revPBE run on SrCuOS (#47) finished: average electron speed at the Fermi level = 4.729 10⁵ m/s
PBEsol run on 4H-BaRuO3, +2% biaxial strain in the (0001) plane finished: average in-plane stress (tensile positive) = 4.634 GPa
r²SCAN run on ordered Hf0.5Zr0.5O2 (#59), +0.75% biaxial strain in the (001) plane finished: volume per atom = 11.3 A^3/atom
PBEsol run on CsCl-type PdIn, at 6 GPa finished: D(E) averaged from about 0.2 eV below to about 0.2 eV above EF = 0.322 states/eV per atom, average electron speed at the Fermi level = 10.60 10⁵ m/s, melting temperature = 1649 K [experimental value: PdIn (CsCl type, Pm-3m) at ambient pressure: melting point 1285 °C]
MACE-MPA-0 (machine-learned potential) run on ordered In0.5Al1.5O3 (#8) (remark: without LO-TO splitting) finished: highest-frequency Γ mode without LO–TO splitting = 800 cm-1
LAK run on TiVMnFe (#99), at 2.5 GPa finished: average electron speed at the Fermi level = 4.454 10⁵ m/s
PET-MAD-S 1.6 (machine-learned potential) run on ordered W0.25Mo0.75N (#186), -1% biaxial strain in the (0001) plane finished: volume per atom = 9.9 A^3/atom
RPBE run on Mo2SSe3, sheet (remark: doubtful) finished: EA = 3.54 eV